Simulation summary

4H-SiC, Ni(Si), 4H polytype, charge -1, spin 3/2, on the hexagonal site of Si, about C3v symmetry, nucleus: Ni with 4 C at 1.97 to 1.99 Å, part of the defect and with the most spin | DD-PBE0 on HSE06 geometries (remark: transition-metal guests' couplings missed their lab check; the orbital term is left out, and may be large) | ⁶¹Ni anisotropic hyperfine interaction constant b (A_∥ = a + 2b): 0.27 MHz